InPd2SnBi (C2/m) was studied in r²SCAN, where its V/N equals 22.6 Å³/atom.
V_{Al}⁰ (3-fold site) in PtAl3 (Cmcm) (Al-rich limit, 32-atom supercell) was studied in r²SCAN, where its formation energy equals 1.29 eV.
Within r²SCAN, the (110) surface of LaNi3Zn2 (Cmcm) (18.4 Å film) is found to have a mean NN distance of 2.489 Å, a distance between the top and bottom atomic planes of the slab of 17.70 Å and a shortest nearest-neighbor distance of 2.270 Å.
Within r2SCAN+SOC, a (11-20)-oriented IrAg2CuAl4 surface (P3m1) (8.4 Å slab) (remark: doubtful: it includes the strain energy of another functional's geometry) is found to have a γ_surf of 1.34 J m-2.